{"formula": "Th2Te3O11", "sg": "P2_1/c, No. 14", "xc": "r2SCAN", "mean Bader basin volume (Th) [Å³]": 17.0, "mean Bader basin volume (Te) [Å³]": 14.3, "mean Bader basin volume (O) [Å³]": 13.0}
{"formula": "Sc2Cu4Be3", "sg": "Fmmm, No. 69", "xc": "r2SCAN", "mean Bader basin volume (Sc) [Å³]": 10.6, "mean Bader basin volume (Cu) [Å³]": 17.6, "mean Bader basin volume (Be) [Å³]": 7.0}
{"formula": "Cu2PtO4", "sg": "C2/m", "xc": "r²SCAN+U", "mean Bader basin volume (Cu) [Å³]": 10.2, "mean Bader basin volume (Pt) [Å³]": 12.9, "mean Bader basin volume (O) [Å³]": 11.0}
{"formula": "NaCaSb", "sg": "P-62m", "xc": "r²SCAN+rVV10", "mean Bader basin volume (Na) [Å³]": 9.7, "mean Bader basin volume (Ca) [Å³]": 17.0, "mean Bader basin volume (Sb) [Å³]": 58.8}
{"formula": "BiCuOSe", "sg": "P4/nmm", "xc": "r2SCAN", "mean Bader basin volume (Bi) [Å³]": 18.9, "mean Bader basin volume (Cu) [Å³]": 13.2, "mean Bader basin volume (O) [Å³]": 12.3, "mean Bader basin volume (Se) [Å³]": 24.9}
{"formula": "Mg3Au4Al", "sg": "P4/mmm, No. 123", "xc": "r2SCAN", "mean Bader basin volume (Mg) [Å³]": 5.6, "mean Bader basin volume (Au) [Å³]": 27.9, "mean Bader basin volume (Al) [Å³]": 8.3}
{"formula": "KHgOCl", "sg": "Pmma", "xc": "r²SCAN+rVV10", "mean Bader basin volume (K) [Å³]": 21.1, "mean Bader basin volume (Hg) [Å³]": 24.3, "mean Bader basin volume (O) [Å³]": 15.8, "mean Bader basin volume (Cl) [Å³]": 35.5}
{"formula": "Mn5O8", "sg": "C2/m, No. 12", "xc": "r²SCAN+U", "mean Bader basin volume (Mn) [Å³]": 8.3, "mean Bader basin volume (O) [Å³]": 14.0}
{"formula": "Sr2EuRuO6", "sg": "P21/c", "xc": "r2SCAN", "mean Bader basin volume (Sr) [Å³]": 16.6, "mean Bader basin volume (Eu) [Å³]": 14.5, "mean Bader basin volume (Ru) [Å³]": 9.8, "mean Bader basin volume (O) [Å³]": 13.8}
{"formula": "Ni2SiAs", "sg": "Pbca, No. 61", "xc": "r2SCAN", "mean Bader basin volume (Ni) [Å³]": 11.7, "mean Bader basin volume (Si) [Å³]": 12.0, "mean Bader basin volume (As) [Å³]": 17.2}
{"formula": "MoCo2Zn", "sg": "P4/mmm, No. 123", "xc": "r2SCAN", "mean Bader basin volume (Mo) [Å³]": 14.0, "mean Bader basin volume (Co) [Å³]": 12.2, "mean Bader basin volume (Zn) [Å³]": 11.9}
{"formula": "ScHf2Ni9", "sg": "P4/mmm, No. 123", "xc": "r2SCAN", "mean Bader basin volume (Sc) [Å³]": 9.3, "mean Bader basin volume (Hf) [Å³]": 11.9, "mean Bader basin volume (Ni) [Å³]": 13.0}
{"formula": "Rb3Tl3GeI8", "sg": "R-3m, No. 166", "xc": "r²SCAN+rVV10", "mean Bader basin volume (Rb) [Å³]": 29.9, "mean Bader basin volume (Tl) [Å³]": 34.5, "mean Bader basin volume (Ge) [Å³]": 20.2, "mean Bader basin volume (I) [Å³]": 53.2}
{"formula": "CaW2Al4", "sg": "I4/mmm", "xc": "r2SCAN", "mean Bader basin volume (Ca) [Å³]": 12.7, "mean Bader basin volume (W) [Å³]": 25.9, "mean Bader basin volume (Al) [Å³]": 14.1}
{"formula": "K2Cr2SnS6", "sg": "C2/m, No. 12", "xc": "r2SCAN", "mean Bader basin volume (K) [Å³]": 21.5, "mean Bader basin volume (Cr) [Å³]": 9.9, "mean Bader basin volume (Sn) [Å³]": 14.5, "mean Bader basin volume (S) [Å³]": 28.2}
{"formula": "Sc6Co2Si", "sg": "Immm", "xc": "r2SCAN", "mean Bader basin volume (Sc) [Å³]": 13.8, "mean Bader basin volume (Co) [Å³]": 25.1, "mean Bader basin volume (Si) [Å³]": 34.5}
{"formula": "ZnTe", "sg": "P6_422, No. 181", "xc": "r²SCAN+rVV10", "mean Bader basin volume (Zn) [Å³]": 16.1, "mean Bader basin volume (Te) [Å³]": 34.9}
{"formula": "Rb3NpF8", "sg": "I4/mmm, No. 139", "xc": "r²SCAN+U", "mean Bader basin volume (Rb) [Å³]": 25.4, "mean Bader basin volume (Np) [Å³]": 14.2, "mean Bader basin volume (F) [Å³]": 15.7}
{"formula": "Sr2Ag3Zn", "sg": "Fmmm, No. 69", "xc": "r2SCAN", "mean Bader basin volume (Sr) [Å³]": 20.8, "mean Bader basin volume (Ag) [Å³]": 30.6, "mean Bader basin volume (Zn) [Å³]": 24.8}
{"formula": "SrTcN3", "sg": "C2/c, No. 15", "xc": "r2SCAN", "mean Bader basin volume (Sr) [Å³]": 17.4, "mean Bader basin volume (Tc) [Å³]": 12.5, "mean Bader basin volume (N) [Å³]": 17.6}
{"formula": "CaCo4As12", "sg": "Im-3, No. 204", "xc": "r2SCAN", "mean Bader basin volume (Ca) [Å³]": 13.1, "mean Bader basin volume (Co) [Å³]": 11.5, "mean Bader basin volume (As) [Å³]": 19.0}
{"formula": "Mg2Ti5C3", "sg": "R-3m, No. 166", "xc": "r2SCAN", "mean Bader basin volume (Mg) [Å³]": 12.5, "mean Bader basin volume (Ti) [Å³]": 13.7, "mean Bader basin volume (C) [Å³]": 14.9}
{"formula": "La2Ge2Te", "sg": "R-3m", "xc": "r²SCAN+rVV10", "mean Bader basin volume (La) [Å³]": 23.9, "mean Bader basin volume (Ge) [Å³]": 24.6, "mean Bader basin volume (Te) [Å³]": 42.4}
{"formula": "Sc2Mn2Zn15", "sg": "R-3m, No. 166", "xc": "r2SCAN", "mean Bader basin volume (Sc) [Å³]": 13.0, "mean Bader basin volume (Mn) [Å³]": 14.2, "mean Bader basin volume (Zn) [Å³]": 15.4}